{"compound": "Ca3Ga2O6", "space_group": "I4/mmm", "system": "at 6 GPa", "method": "G0W0+BSE", "exciton binding energy (lowest direct state) [eV]": 0.631, "lowest bright exciton energy [eV]": 4.099, "index of refraction at 589 nm (excitons included)": 1.935}
{"compound": "Ag2SiS3", "space_group": "Cc", "system": "-3% uniaxial strain along [010], other dimensions held", "method": "r2SCAN", "remark": "without LO-TO splitting", "highest optical phonon frequency at Γ [1/cm]": 591}